formula, system, functional, remark, result
WSi2(110)/Si(111) interface with Al substituted for Si, impurity sheet density 0.49×10¹⁴ cm⁻², r2SCAN, an idealized interface; this method failed its lab check, "ΔφBn, doped minus clean interface 0.06 eV"
"Si(001) with an Y3Si5 overlayer, with interfacial Ba", -, r2SCAN, -, interfacial energy 0.60 J m⁻²
Nb0.7Si0.3O1.43N0.61/InP interface, -, dielectric-dependent PBE0, a learned potential made the glass; this method failed its lab check, theoretical band-gap energy of the gate insulator 4.128 eV
Hf2Au on β-Ga2O3(001), -, r2SCAN with HSE06 band edges, this method failed its lab check, Schottky barrier to the conduction band -0.16 eV; Schottky barrier to the valence band 4.35 eV